Computed values

compound, system, theory, remark, in-plane optical dielectric constant (perpendicular to c), ε∞ parallel to c
wurtzite GaN with 33.3% Lu on the cation sublattice, "(0001) film at -3% biaxial strain, one quasi-random Ga32Lu16N48 cell", r²SCAN+rVV10, this method missed its lab check, 5.77, 5.93
wurtzite Zn0.67Mg0.33O with Ce on 2.08% of the cation sites and compensating vacancies on 2.08% of the cation sites, "stress-free, one quasi-random Zn30Mg16CeO48 cell", DFT-LDA, the same calculation in r2SCAN+rVV10 missed its lab check, 4.09, 4.18
wurtzite AlN with 16.7% Y on the cation sublattice, "(0001) film at -2% biaxial strain, one quasi-random Al40Y8N48 cell", DFT-LDA, the same calculation in r2SCAN+rVV10 missed its lab check, 5.07, 5.24
wurtzite Ga0.75Sc0.25N with 8.33% B on the cation sublattice, "stress-free, one quasi-random Ga32Sc12B4N48 cell", DFT-LDA, the same calculation in r2SCAN+rVV10 missed its lab check, 6.10, 6.28
Li/Nb co-substituted wurtzite GaN with cation-site fractions of 8.33% Li and 8.33% Nb, "stress-free, one quasi-random Ga40Li4Nb4N48 cell", hybrid DFT (HSE06), the same calculation in r2SCAN+rVV10 missed its lab check, 5.46, 5.71
Na/Al co-substituted wurtzite ZnO with cation-site fractions of 4.17% Na and 4.17% Al, "stress-free, one quasi-random Zn44Na2Al2O48 cell", r²SCAN+rVV10, this method missed its lab check, 4.18, 4.24
wurtzite polymorph of Al0.67Sc0.33N with 2.08 vacancies per 100 cation sites charge-balanced by 2.08 vacancies per 100 N sites, "stress-free, one quasi-random Al31Sc16N47 cell", hybrid DFT (HSE06), the same calculation in r2SCAN+rVV10 missed its lab check, 4.74, 5.00
Ca/Zr co-substituted wurtzite AlN with cation-site fractions of 8.33% Ca and 8.33% Zr, "(0001) film at +3% biaxial strain, one quasi-random Al40Ca4Zr4N48 cell", DFT (PBEsol), the same calculation in r2SCAN+rVV10 missed its lab check, 5.18, 5.47
wurtzite GaN with 33.3% Gd on the cation sublattice, "(0001) film at -2% biaxial strain, one quasi-random Ga32Gd16N48 cell", r²SCAN+rVV10, this method missed its lab check, 6.24, 6.31
wurtzite Al0.67Sc0.33N with 2.08% of the anions replaced by P, "stress-free, one quasi-random Al32Sc16PN47 cell", DFT (PBEsol), the same calculation in r2SCAN+rVV10 missed its lab check, 5.53, 5.89
wurtzite Al0.67Sc0.33N with 4.17% Lu on the cation sublattice, "stress-free, one quasi-random Al30Sc16Lu2N48 cell", DFT (PBEsol), the same calculation in r2SCAN+rVV10 missed its lab check, 5.52, 5.83
In/La co-substituted wurtzite AlN with cation-site fractions of 8.33% In and 8.33% La, "stress-free, one quasi-random Al40In4La4N48 cell", DFT (PBEsol), the same calculation in r2SCAN+rVV10 missed its lab check, 5.36, 5.51
wurtzite Al0.75Sc0.25N with Hf on 8.33% of the cation sites and C on 8.33% of the anion sites, "stress-free, one quasi-random Al32Sc12Hf4C4N44 cell", hybrid DFT (HSE06), the same calculation in r2SCAN+rVV10 missed its lab check, 5.04, 5.44
wurtzite AlN with La on 33.3% of the cation sites, "stress-free, one quasi-random Al32La16N48 cell", r²SCAN+rVV10, this method missed its lab check, 6.03, 6.00
Na/Al co-substituted wurtzite ZnO with cation-site fractions of 16.7% Na and 16.7% Al, "stress-free, one quasi-random Zn32Na8Al8O48 cell", hybrid DFT (HSE06), the same calculation in r2SCAN+rVV10 missed its lab check, 3.30, 3.37
Ca/Ti co-substituted wurtzite Al0.67Sc0.33N with cation-site fractions of 4.17% Ca and 4.17% Ti, "stress-free, one quasi-random Al28Sc16Ti2Ca2N48 cell", DFT (PBEsol), the same calculation in r2SCAN+rVV10 missed its lab check, 5.65, 6.00
Sn-doped wurtzite Zn0.67Mg0.33O with Sn on 4.17% of cation sites and charge-compensating vacancies on 4.17% of cation sites, "stress-free, one quasi-random Zn28Mg16Sn2O48 cell", DFT (r2SCAN), the same calculation in r2SCAN+rVV10 missed its lab check, 3.61, 3.70
wurtzite AlN with Zn on 16.7% of the cation sites and Ti on 16.7% of the cation sites, "(0001) film at -3% biaxial strain, one quasi-random Al32Zn8Ti8N48 cell", DFT (r2SCAN), the same calculation in r2SCAN+rVV10 missed its lab check, 5.26, 5.56
wurtzite Al0.75Sc0.25N with 8.33% Lu on the cation sublattice, "stress-free, one quasi-random Al32Sc12Lu4N48 cell", DFT-LDA, the same calculation in r2SCAN+rVV10 missed its lab check, 5.39, 5.66
wurtzite ZnO with 66.7% Mg on the cation sublattice, "(0001) film at +1% biaxial strain, one quasi-random Mg32Zn16O48 cell", DFT (r2SCAN), the same calculation in r2SCAN+rVV10 missed its lab check, 3.17, 3.24
wurtzite AlN with B on 8.33% of the cation sites, "stress-free, one quasi-random Al44B4N48 cell", r²SCAN+rVV10, this method missed its lab check, 4.27, 4.45
wurtzite GaN with Mg on 8.33% of the cation sites and Zr on 8.33% of the cation sites, "(0001) film at 0% biaxial strain, one quasi-random Ga40Mg4Zr4N48 cell", DFT (r2SCAN), the same calculation in r2SCAN+rVV10 missed its lab check, 5.58, 5.76
wurtzite Al0.75Sc0.25N with Hf on 6.25% of the cation sites and compensating vacancies on 2.08% of the cation sites, "(0001) film at -3% biaxial strain, one quasi-random Al32Sc12Hf3N48 cell", r²SCAN+rVV10, this method missed its lab check, 4.98, 5.24
Na/In co-substituted wurtzite ZnO with cation-site fractions of 4.17% Na and 4.17% In, "stress-free, one quasi-random Zn44Na2In2O48 cell", hybrid DFT (HSE06), the same calculation in r2SCAN+rVV10 missed its lab check, 3.71, 3.76
O-doped wurtzite AlN with O on 6.25% of anion sites and charge-compensating vacancies on 2.08% of cation sites, "(0001) film at -2% biaxial strain, Al47N45O3 cell", r²SCAN+rVV10, this method missed its lab check, 4.05, 4.27
wurtzite AlN with 25% Nd on the cation sublattice, "stress-free, one quasi-random Al36Nd12N48 cell", DFT-LDA, the same calculation in r2SCAN+rVV10 missed its lab check, 5.91, 5.92
Ge-doped wurtzite GaN with Ge on 6.25% of cation sites and charge-compensating vacancies on 2.08% of cation sites, "stress-free, one quasi-random Ga44Ge3N48 cell", r²SCAN+rVV10, this method missed its lab check, 5.41, 5.55
Ca/Sn co-substituted wurtzite GaN with cation-site fractions of 16.7% Ca and 16.7% Sn, "stress-free, one quasi-random Ga32Ca8Sn8N48 cell", DFT-LDA, "the same calculation in r2SCAN+rVV10 missed its lab check; the gap is narrow, which makes responses unsure", 6.52, 6.71
wurtzite AlN with Si on 4.17% of the cation sites and C on 4.17% of the anion sites, "stress-free, one quasi-random Al46Si2C2N46 cell", DFT (r2SCAN), the same calculation in r2SCAN+rVV10 missed its lab check, 4.27, 4.47
Be/Hf co-substituted wurtzite AlN with cation-site fractions of 8.33% Be and 8.33% Hf, "stress-free, one quasi-random Al40Be4Hf4N48 cell", DFT (PBEsol), the same calculation in r2SCAN+rVV10 missed its lab check, 4.94, 5.25
wurtzite Al0.75Sc0.25N with Zn on 2.08% of the cation sites and O on 2.08% of the anion sites, "stress-free, one quasi-random Al35Sc12ZnN47O cell", DFT-LDA, the same calculation in r2SCAN+rVV10 missed its lab check, 5.15, 5.39
wurtzite Al0.75Sc0.25N with 8.33% Y on the cation sublattice, "(0001) film at -2% biaxial strain, one quasi-random Al32Sc12Y4N48 cell", DFT (PBEsol), the same calculation in r2SCAN+rVV10 missed its lab check, 5.48, 5.68